DFT results

formula  space group  case  theory  remark  result
hydroxylated monoclinic ZrO2(-111) (4.5 bridging OH per nm²) with adsorbed HCOOH  -  intact molecule, surface coverage 0.75 nm^-2  r²SCAN+rVV10  at best metastable, as a reacted form is lower in r2SCAN+rVV10; a bond of the surface opens  shortest interfacial O-Zr bond, adsorbate O to substrate Zr 2.13 Å; shortest interfacial C-O bond, adsorbate C to substrate O 1.44 Å; d_min(H···O) of O-H···O hydrogen bonds, adsorbate H to acceptor 1.80 Å; largest-magnitude change in C-O bond length on adsorption (signed) 0.145 Å; largest-magnitude change in O-H bond length on adsorption (signed) 0.014 Å; largest-magnitude change in C-H bond length on adsorption (signed) 0.003 Å
wurtzite Al0.67Sc0.33N with Lu on 4.17% of the cation sites  -  stress-free, one quasi-random Al30Sc16Lu2N48 cell, single domain  DFT (LDA)  not checked against measurements  piezoelectric coefficient e33 3.01 C m⁻²; piezoelectric coefficient e31 -0.84 C m⁻²; piezoelectric coefficient e15 -0.24 C m⁻²; effective piezoelectric stress coefficient e31,f of a clamped film -3.32 C m⁻²
clean TiN(100) surface  -  reaction Hf(NMe2)4 → C8H23HfN4* + H* (by C-H scission, on the surface's metal atoms; Hf(NMe2)4 = tetrakis(dimethylamido)hafnium) at a full inhibitor layer of acetic acid (bound by AcOH → C2H3O2* + ½ H2; 5.6 per nm²), 1.78 nm² surface unit cell  r²SCAN+rVV10  not checked against measurements; from a constrained structure, not a true saddle; its electronic state is in doubt  activation energy from the adsorbed state 3.13 eV
trisilylamine adsorbed on Si0.5Ge0.5(100)-(2×1), with one H on each dimer atom  -  intact molecule, surface coverage 0.82 nm^-2  r²SCAN+rVV10  one random arrangement of the alloy  net QTAIM charge of the adsorbate -0.02 e; ΔE_vac on adsorption -0.01 eV
reaction TaOI(g) + e⁻ → TaO(g) + I⁻(g)  -  -  B2GP-PLYP-D3(BJ)//ωB97X-D3(BJ)  not checked against measurements; a ground state's spin is unsure  0 K thermochemical threshold energy 0.09 eV
an extra Cu atom in amorphous As2Se3  -  charge +1, mean over cells  HSE06 on r²SCAN geometries  the same calculation in r2SCAN missed its lab check; a learned potential made the glass; the guest binds to a flaw of the glass in some cells  diffusion barrier for 10 Å of travel starting at the global-minimum site 0.78 eV
F-terminated α-quartz SiO2(0001) (9.7 F/nm²)  -  etch step (*O)2SiF2 + CF2(g) → (*O)SiF2-CF2-*O (CF2 inserting into the Si-O back bond), 1.44 nm² supercell  RPBE//r²SCAN+rVV10  not checked against measurements  ΔE_ads prior to reaction (< 0 when bound) 0.11 eV; energy of reaction (infinitely separated reactants to product) 0.07 eV
tetragonal HfO2:Ga,Nb (P42/nmc, 12.5% Ga and 12.5% Nb relative to all cations)  -  stress-free, Hf24Ga4Nb4O64 SQS supercell, one configuration  r²SCAN+rVV10  the tetragonal cell is distorted, and is tetragonal only on average  unit-cell volume per cation site 33.03 Å^3
gas-phase ion-pair formation e⁻ + NiPr2 → NiPr⁺ (rearranged) + iPr⁻ + e⁻  -  parent molecule: diisopropylaminyl radical  PBE0-D3(BJ)//ωB97X-D3(BJ)  not checked against measurements  0 K thermochemical threshold energy 9.73 eV
gas-phase reaction IrCl3 + H2 → IrHCl2 + HCl  -  -  ωB97M(2)//ωB97M-V  not checked against measurements; oxidative addition wasn't searched  H_TS − ΣH(separated reactants) at 298 K, one step 34.6 kJ/mol
amorphous InGaZnO4 cooled from the melt at 3 K/ps  -  O atom (of a hydroxyl; neighbours In at 2.11 Å (which has 6 O), In at 2.14 Å (6 O); H at 0.980 Å; 0.98 Å from the defect) at interstitial H (charge +1; as a hydroxyl; nearest metals In at 2.6 Å, Zn at 2.6 Å, In at 2.6 Å, Ga at 2.7 Å and Zn at 2.9 Å), 1 eV line broadening, absolute energy scale set by the measured peak of ZnO  r²SCAN with a full core hole  such values missed their lab check; a learned potential made the glass; includes a lasting rearrangement of the glass  rising-edge energy at 0.25 Mb in the O K-edge absorption spectrum 533.14 eV; centroid energy of the O K-edge absorption spectrum between 528 and 548 eV 539.18 eV; O K-edge XAS peak position (1st of 3 peaks) 535.8 eV; absorption peak position E_peak at the O K edge (peak 2 of 3) 538.5 eV; photon energy at the 3rd of 3 O K-edge absorption maxima 546.3 eV
Ru(CH2CHCHCH) adsorbed on Ru(0001)  -  -  rev-vdW-DF2  this method missed its lab check  formation energy, ΔE_form, using solid Ru, CH4 gas and H2 gas as references 4.13 eV
p(2×1)-O/Mo(110) (0.5 ML, threefold hollow)  -  C atom (in C4H10Al; bonded to 3 H and C; one of 2 alike) of reacted AlEt3 (split into C4H10Al (on O) and C2H5 (on Mo)), at a coverage of 0.89/nm²  PBEsol ΔSCF on r²SCAN+rVV10 geometries  not checked against measurements; other products may be lower  core-level C 1s binding-energy shift (relative to C bonded to 3 H and C in gaseous AlEt3, after adding the adsorbate-free surface's work function) -1.02 eV
6-atom Ag nucleus on a Cu(100) substrate  -  energetically preferred flat adsorption geometry  r²SCAN+rVV10  -  shortest Ag-Ag distance in the cluster 2.74 Å; d_min(Cu_surf) 2.54 Å; total Bader charge of the cluster -0.38 e; cluster net spin magnetic moment from Hirshfeld analysis 0.0 Bohr magnetons; energy to detach the cluster from the support with its shape held frozen (positive if bound) 10.54 eV
Sn⁺ + NH2 + 2e⁻ product channel in the electron ionization of gas-phase Sn(NH2)  -  -  r²SCAN-D4//ωB97X-D3(BJ)  not checked against measurements  0 K thermochemical threshold energy 10.22 eV
a-InGaZnO (In:Ga:Zn = 2:1:3)  -  O atom (bonded to 2 In and 2 Zn at 1.96 to 2.51 Å), quenched sample no. 2, free of defects  r²SCAN with semicore states  such values missed their lab check; a learned potential made the glass; the sign means little, as η is near 1  ¹⁷O quadrupolar coupling constant C_Q 3.10 MHz
ordered Hf0.5Zr0.5O2  Pc, monoclinic  point defect V_O, at an O site coordinated by 2 Hf and 2 Zr (mean distance 2.19 Å), magnetic moment 0 μB in charge state 0 and 1 μB in charge state -1, metastable configuration in charge state 0  HISS  the host also self-traps holes; such values missed their lab check  vertical PL energy, valence band hole captured by the defect at q = -1 4.88 eV
gaseous hafnium tetrachloride (HfCl4)  -  Hf atom (bonded to 4 Cl), single molecule in vacuum  PBEsol ΔSCF on r²SCAN+rVV10 geometries  its lab check passed, but lacked some of these elements; its calibration, in a metal, may not carry over; less sure for a transition metal in a compound  Hf 4f7/2 binding energy (referenced to the vacuum level, calibrated to one measured line) 23.89 eV
a shorted capacitor of tetragonal (P4mm) PbTiO3 (001) between SrO-ended SrRuO3(001) electrodes  -  17 cation planes thick, ending in TiO2, cubic perovskite SrRuO3 strained to fit the film, abrupt single-domain model, with Al in place of all the outermost cations at its top interface, polarized toward the top interface, planes counted from the interface that the polarization points away from  r²SCAN+rVV10  not checked against measurements  avg. cation Bader charge, cation plane no. 13 2.30 e; avg. cation Bader charge, cation plane no. 14 1.43 e; avg. cation Bader charge, cation plane no. 15 2.31 e; avg. cation Bader charge, cation plane no. 16 1.39 e; avg. cation Bader charge, cation plane no. 17 2.52 e
reaction InFBr2(g) + e⁻ → InBr2(g) + F⁻(g)  -  -  r²SCAN-D4//ωB97X-D3(BJ)  not checked against measurements  0 K thermochemical threshold energy 1.11 eV
near-interfacial V_O in an amorphous HfO2/In2O3 bilayer, both layers amorphous  -  2.4 Å into the amorphous In2O3 from interface 1, total charge +1, reaction: H in the O vacancy → the vacancy + H on a nearby anion  DFT-HSE06  one path at one site in one model; an end point may not be fully relaxed; may include a change elsewhere in the stack; not checked against measurements  E_TS − E_IS 1.39 eV
a-InGaZnO (In:Ga:Zn = 10:1:1)  -  In atom (bonded to 6 O; 3.60 Å from the defect) at an O vacancy holding one H (charge +1; as H on metal; the missing O was bonded to 3 In; nearest metals In at 1.9 Å, In at 2.2 Å, In at 2.8 Å, In at 3.3 Å and In at 3.6 Å)  DFT-r2SCAN  such values missed their lab check, which had only other elements; a learned potential made the glass  C_Q (e²qQ/h) of ¹¹⁵In 208 MHz; EFG tensor asymmetry 0.82
one Ni atom on free-standing pristine graphene sheet under 4% biaxial tension  -  -  RPBE on r²SCAN+rVV10 geometries  the same calculation in r2SCAN+rVV10 missed its lab check  −ΔE_ads at the most stable site, relative to the free atom 1.20 eV; saddle-point energy for permeation relative to the free atom 4.27 eV
Mo(NH3)Cl adsorbed on the Mo/N-terminated (001) surface of β-Mo2N  -  -  rev-vdW-DF2  -  net atoms-in-molecules (AIM) charge of the adsorbate -0.10 e; adsorption-induced work function shift Δφ for a surface area of 1.08 nm² per adsorbate -0.89 eV; maximum harmonic vibrational wavenumber of the adsorbate 3444 cm-1